Computed values

With r2SCAN, we obtain for NaLaSn2(P2S6)2 in P1 a bulk modulus K of 25 GPa.

Calculations on praseodymium orthovanadate (PrVO₄) in P2₁/c with r2SCAN+U yield a bulk modulus K of 111 GPa.